amorphous InGaZnO4, O atom (neighbours Ga at 1.85 Å (which has 4 O), Zn at 1.99 Å (4 O), Zn at 2.00 Å (4 O), In at 2.44 Å (5 O); 1.94 Å from the defect) at an O vacancy (charge +2; the missing O was bonded to 1 In and 2 Zn; nearest metals Zn at 2.0 Å, In at 2.2 Å, Zn at 2.4 Å, Ga at 2.7 Å and Ga at 2.7 Å)
functional: LAK with a full core hole on r2SCAN geometries
remark: such values missed their lab check; a learned potential made the glass
defect-induced shift of the same atom's O K-edge onset: -0.17 eV
O K-edge XANES centroid shift (same atom, with defect minus without): 0.02 eV